Simulation summary

| Compound | System | Functional | Remark | Calculated mean position of the minority-spin P p level in the band gap with respect to the valence band top [eV] | Calculated onset of the minority-spin P p-derived gap state above the VBM [eV] | Calculated minority-spin P p gap-level top, E − E_VBM [eV] | Filling of the minority-spin P p level in the gap [%] | P projection of the minority-spin P p-like in-gap band [%] |
|---|---|---|---|---|---|---|---|---|
| HfS2 (P-3m1) with P on 2.08% of the S sites (6.2×10²⁰ cm⁻³) | bulk layered crystal, periodic array of neutral dopants, at the undoped r2SCAN+rVV10 lattice, no spin-orbit coupling | TASK on r²SCAN+rVV10 geometries | not checked against measurements; the valence band edge is ill-defined | 0.62 | 0.57 | 0.67 | 0.0 | 37 |